Simulation summary

Compound & Space group & Functional & Wavelength of the reflectance dip [nm] & dip reflectivity R_dip [%] \\
\hline
orthorhombic erbium monosilicide & Cmcm, no. 63 & r2SCAN & 670 & 39 \\
tetragonal Ti2FeGa & P4/mmm, no. 123 & r2SCAN & 460 & 50 \\
cubic ScHfFeIr & F-43m, no. 216 & r2SCAN & 660 & 46 \\
Sc6Ir5Ge & Immm & r2SCAN & 440 & 31 \\
cubic LaScNi4 & F-43m, no. 216 & r2SCAN & 740 & 59 \\
orthorhombic SrLaAgSi3 & Fmmm, no. 69 & r2SCAN & 690 & 38 \\
tetragonal LaSbTe & P4/nmm, no. 129 & r2SCAN+rVV10 & 590 & 24 \\
cubic Rb2HgPtBr6 & Fm-3m, no. 225 & r2SCAN+rVV10 & 570 & 17 \\
YMg2Sn3 & Cmmm & r2SCAN & 490 & 58 \\
CrMnPtGa & F-43m & r2SCAN & 390 & 39 \\
orthorhombic LaCu2SnN & Cmcm, no. 63 & r2SCAN & 460 & 42 \\
MgRhTe & F-43m & r2SCAN & 700 & 22 \\
tetragonal CaIr2Al2 & P4/mbm, no. 127 & r2SCAN & 400 & 44 \\
ScHfAu2 & P4/mmm & r2SCAN & 390 & 29 \\
Ti3Co2Ir & P4/mmm & r2SCAN & 720 & 47 \\
BaAgIn2 & R-3m & r2SCAN & 520 & 37 \\